DFT results

| formula | space group | theory | energy of mixing from Sc2Ni3Cu3 and Mn2Ni3Cu3 in the R32 structure [meV/atom] |
|---|---|---|---|
| rhombohedral ScMnNi3Cu3 | R3 | PET-OMat-S (machine-learned potential) | 6.613 |